Al7BN8 (space group No. 8), Ru interstitial defect (Ru_i), an ordered alloy by r2SCAN => dNN(Ru–N) at q = +4 2.01 Å, dNN(Ru–N) at q = +3 2.01 Å, dNN(Ru–N) at q = +2 2.11 Å, dNN(Ru–B) at q = 0 1.81 Å, dNN(Ru–B) at q = -1 1.84 Å, dNN(Ru–B) at q = -2 1.86 Å